Calculated properties

[PET-OMAD-S (machine-learned potential)] Ca2IrH5 in I4mm: V/N = 11.3 A^3/atom
[r²SCAN] tetragonal Zn2Cu2Ca in I4/mmm: V/N = 17.3 A^3/atom